| formula | symmetry | case | functional | remark | result |
|---|---|---|---|---|---|
| MgZn3Se4 | P-43m | Ga on Mg's site, an ordered alloy | DD-RSH-CAM | a lower state may be missing; a charge may not be stable; a further charge may be stable; this method missed its lab check | highest stable defect charge state 1 e; lowest stable defect charge state -1 e |
| ordered GeSe0.75S0.25 | P-1 | K_Ge, ordered alloy, 2i site coordinated by 1 S and 2 Se, mean distance 2.53 Å | DD-RSH-CAM | this method missed its lab check | highest stable defect charge state 0.00 e; lowest stable defect charge state -1 e |
| gamma-InSe | R3m | Co_i | DD-RSH-CAM | a lower state may be missing; a further charge may be stable; this method missed its lab check | highest stable defect charge state 2 e; lowest stable defect charge state 0.00 e |
| MgZn7Se8 | F-43m | interstitial O, an ordered alloy | DD-RSH-CAM | a further charge may be stable; a lower state may be missing; this method missed its lab check | highest stable defect charge state 0.00 e; lowest stable defect charge state -2 e |
| cristobalite-like GeSe2 | I-42d | interstitial P | DD-RSH-CAM | a lower state may be missing; a further charge may be stable; this method missed its lab check | highest stable defect charge state 3 e |
| ordered Mg0.75Cd0.25Te | P-43m | Si_Cd, alloy with an ordered atomic arrangement | DD-RSH-CAM | - | highest stable defect charge state 2 e; lowest stable defect charge state -1 e |
| B4C | Cm | interstitial Pt | HSE06 | a lower state may be missing; this method missed its lab check | highest stable defect charge state 2 e; lowest stable defect charge state -2 e |
| InSb | - | Co_i | HSE06 | a lower state may be missing; a further charge may be stable; this method missed its lab check | highest stable defect charge state 1 e; lowest stable defect charge state 0.00 e |